Simulation summary

r²SCAN-L gives the BaPt2Zn4 (100) surface (P42/mnm) (thickness t = 11.8 Å) (remark: doubtful: it includes the strain energy of another functional's geometry) a surface energy of 1.0 J/m2. optB88-vdW gives Br substituting for Te (site 2 of 7) in HfPd3Te7Se (P3m1) (1 in 21) a density of states within about 0.4 eV of the Fermi level of 0.429 states/eV per atom. TM predicts that silver substituting for palladium (Ag_{Pd}) (site 3 of 4) in Pd9NiIn2 (P4/mmm) (1 out of 18) (remark: doubtful: it includes the strain energy of another functional's geometry) has a substitution energy of 0.3 eV. HSE06 gives antimony substituting for titanium (Sb_{Ti}) in baddeleyite-type titanium dioxide (1 out of 8) a computed widest gap near the Fermi level of 3.392 eV and a computed gap between filled and empty levels of 0.000 eV. In experiments on undoped TiO2 (phase not stated), the band gap is 3.15 eV (approximate).